Calculated properties

At the DFT (PBEsol) level, a neutral vacancy on the cesium sublattice (VCs) in tetragonal CsRbMg2Sb2 (space group P4mm) (24-atom supercell, referenced to the pure elements) shows a formation enthalpy of 1.9 eV.
At the DFT (PBEsol) level, a neutral Zr vacancy in ZrIr2In (space group P4/mmm) (32-atom cell, from the pure elements) shows a formation enthalpy of 2.9 eV.
At the N12 level, a neutral Al vacancy (next to 4 P) in In5Al2N2P5 (space group Imm2) (28-atom cell, from the pure elements) (remark: doubtful: it includes the strain energy of another functional's geometry) shows a formation enthalpy of 4.4 eV.
At the DFT (LDA) level, a neutral vacancy on the gallium sublattice (VGa) (site 2 of 4) in monoclinic In2Ga6P7As (space group Cm) (32-atom supercell, referenced to the pure elements) (remark: doubtful: it includes the strain energy of another functional's geometry) shows a formation enthalpy of 3.8 eV.